| crystal | symmetry | system | functional | remark | result |
|---|---|---|---|---|---|
| BiCdLi2MgSb | No. 25 | - | r2SCAN meta-GGA | - | volume 25.5 A^3/atom |
| ZrGe3Si2N8 | R-3m | - | DFT (PBEsol) | - | single-crystal elastic constant C33 417.9 GPa; single-crystal elastic constant C44 141.2 GPa; VRH Poisson's ratio 0.233; polycrystalline longitudinal elastic wave velocity v_l 8.802 km s⁻¹; shear sound speed (polycrystalline) 5.193 km s⁻¹; Debye temperature derived from elastic moduli 793.5 K |
| Al2GeO5 | No. 63 | - | DFT (PBEsol) | - | electron band mass 0.43 m_e |
| Bi2CaO6Sr | No. 146 | -0.75% biaxial strain in the (10-10) plane | DFT (PBEsol) | - | static ε_r 20.3 |
| HfSn2S6 | R-3 | at 1 GPa | r²SCAN+D3(BJ) | - | wavenumber of the lowest-lying optical phonon at the Brillouin zone centre (negative if imaginary) 34.61 cm^-1 |
| NaSr2LaSe4 | P2/m | on the lattice of NaSr2LaS4 | PET-OMAD-S (machine-learned potential) | without LO-TO splitting | highest-frequency Γ mode without LO–TO splitting 202 cm^-1 |
| Al3P2Sb | No. 119 | -1% biaxial strain in the (001) plane | DFT (PBEsol) | - | theoretical electronic band gap 0.80 eV |
| Ag2Pt3Zn | P4/mmm | - | DFT (PBEsol) | - | theoretical electronic band gap 0.00 eV |